We ran r2SCAN meta-GGA on FePb2 [Fmmm] (remark: doubtful: the cell isn't fully relaxed) and found that its ΔHf is 0.30 eV per atom.

When Nb3SeS8 [C2/m] is calculated with HSE06+D3(BJ), the ΔHf is -0.80 eV per atom.

We ran r2SCAN-L on Zn3Zr [Pm-3m] (remark: doubtful: it includes the strain energy of another functional's geometry) and found that its ΔHf is -0.26 eV per atom.

We ran PET-OMat-S (machine-learned potential) on TiZrSb2 [R-3m] and found that its ΔHf is -0.42 eV per atom.

We ran DFT (PBEsol) on LaO (lanthanum monoxide) [I-43m] and found that its ΔHf is -2.80 eV per atom.

When PdAuY2 [Fm-3m] is calculated with HSE06 hybrid DFT (remark: doubtful: it includes the strain energy of another functional's geometry), the ΔHf is -0.95 eV per atom.

When Ga2O3 (gallia) [P6_3/mmc] is calculated with r2SCAN+D3(BJ)-ATM, the ΔHf is -2.04 eV per atom. Experiment gives Ga2O3 (C2/m) a formation enthalpy of -259.9 kcal/mol (298 K).

We ran OFR2 on Zn2Ag2MgSr [P-3m1] and found that its ΔHf is -0.22 eV per atom.

We ran MS0 on BNbO4 [F-43m] and found that its ΔHf is -2.68 eV per atom.

We ran HSE06 hybrid DFT on InBSb2 [R3m] and found that its ΔHf is 0.32 eV per atom.

We ran HSE06 hybrid DFT on Sc3C2 [R-3m] (remark: doubtful: it includes the strain energy of another functional's geometry) and found that its ΔHf is -0.60 eV per atom.

When VTi3Si2 [Cmmm] is calculated with AM05 (remark: doubtful: it includes the strain energy of another functional's geometry), the ΔHf is -0.60 eV per atom.

We ran MACE-MPA-0 (machine-learned potential) on Cu3NbTi2 [P-6m2] and found that its ΔHf is 0.17 eV per atom.

We ran PET-OMat-S (machine-learned potential) on CuK3C4N4 [R3c] and found that its ΔHf is -0.32 eV per atom.

When Mg3HgSe4 [P-43m] is calculated with MACE-MPA-0 (machine-learned potential), the ΔHf is -0.99 eV per atom.

We ran AM05 on Mo3NbTa [I4mm] and found that its ΔHf is -0.15 eV per atom.

When NbVGe4 [C2/m] is calculated with HSE06 hybrid DFT, the ΔHf is -0.21 eV per atom.

We ran DFT-LDA on B6Si [R-3m] (remark: doubtful: it includes the strain energy of another functional's geometry) and found that its ΔHf is 0.06 eV per atom. In experiments on B6Si (phase not stated), the formation enthalpy is -117 kJ/mol.

When VWTa2C2 [Pm] is calculated with r2SCAN meta-GGA, the ΔHf is -0.53 eV per atom.

When ZnMgCd2S2Se2 [Pm] is calculated with PET-OMAD-S (machine-learned potential), the ΔHf is -0.81 eV per atom.

When As2Sb2S3Te3 [R-3m] is calculated with r2SCAN+D3(BJ), the ΔHf is -0.03 eV per atom.

We ran rev-vdW-DF2 on AlZn2Y3 [P4/mmm] (remark: doubtful: it includes the strain energy of another functional's geometry) and found that its ΔHf is -0.42 eV per atom.

We ran r2SCAN meta-GGA on Co2MoTa [Cmmm] and found that its ΔHf is 0.10 eV per atom.

We ran r2SCAN+D3(BJ)-ATM on YSc2AlN4 [R-3m] and found that its ΔHf is -1.87 eV per atom.

When Sn3CdSe4 [Pm-3m] is calculated with MS-PBEl, the ΔHf is -0.36 eV per atom.

We ran DFT (PBEsol) on Cu3Zr2 [P4/nmm] and found that its ΔHf is -0.13 eV per atom.

When Pt2NaTe3 [R-3m] is calculated with r2SCAN+SOC, the ΔHf is -0.55 eV per atom.

We ran WC on Hf2TaTi3N6 [R32] (remark: doubtful: it includes the strain energy of another functional's geometry) and found that its ΔHf is -1.99 eV per atom.

When Cd7S4Te3 [Imm2] is calculated with HSE06 hybrid DFT, the ΔHf is -0.67 eV per atom.

When LaRuBiO6 [P312] is calculated with DFT (PBEsol), the ΔHf is -1.74 eV per atom.

When InGa3PBi3 [Amm2] is calculated with HSE06 hybrid DFT (remark: doubtful: it includes the strain energy of another functional's geometry), the ΔHf is -0.02 eV per atom.

When Al6In2AgZn [Amm2] is calculated with DFT-LDA, the ΔHf is 0.06 eV per atom.